Task: estimate the DFT (PBE) result for RuCo2NiSi8 (space group R3m) (uniaxial strain ε = -2% along [1-100]).
Answer: mean atomic volume 13 Å³/atom

Q: What does DFT (PBE) give for Nb4FeGeSi2 (space group I4/mcm)?
A: The mean atomic volume is 16 Å³/atom.